DFT-r2SCAN gives Zn₂SnSiN₄ [Pmn2₁, No. 31] a compression modulus of 181 GPa. r²SCAN+U predicts that Ag₅Mn₂F₁₂ (silver manganese fluoride) [C2/m, No. 12] has an average volume per atom of 14.5 Å³ per atom.